{"compound": "Sc2CaBa2S6", "space_group": "C2/c", "method": "DFT (r2SCAN)", "formation energy [eV/atom]": -2.3}
{"compound": "CdAu5Si", "space_group": "Cmcm", "method": "DFT (r2SCAN)", "formation energy [eV/atom]": 0.0}
{"compound": "BiNa2SbSe4", "space_group": "P21/m", "method": "DFT (r2SCAN)", "formation energy [eV/atom]": -0.8}
{"compound": "GaPtCa", "space_group": "Pnma", "method": "DFT (r2SCAN)", "formation energy [eV/atom]": -1.0}
{"compound": "HfO2", "space_group": "I4/m", "experiment": "HfO2 (monoclinic, P21/c): formation enthalpy -1144.7 kJ/mol (298 K)", "method": "PBE0", "formation energy [eV/atom]": -3.4}
{"compound": "Co3FeNb2Sb3", "space_group": "Imm2", "method": "DFT (r2SCAN)", "formation energy [eV/atom]": -0.2}
{"compound": "Hf7Sc8ZnN16", "space_group": "R-3m", "method": "DFT (r2SCAN)", "formation energy [eV/atom]": -2.0}
{"compound": "Mo6ZrO20", "space_group": "C2", "method": "rev-vdW-DF2", "formation energy [eV/atom]": -2.2}
{"compound": "Be2TiC2", "space_group": "P-3m1", "method": "optB86b-vdW", "formation energy [eV/atom]": -0.5}
{"compound": "Na3MgP", "space_group": "P4/nmm", "method": "DFT (r2SCAN)", "formation energy [eV/atom]": -0.4}
{"compound": "TcTa3", "space_group": "P4/nmm", "method": "DFT (r2SCAN)", "formation energy [eV/atom]": -0.3}
{"compound": "Hf3S4", "space_group": "Cmmm", "method": "DFT (r2SCAN)", "formation energy [eV/atom]": -1.7}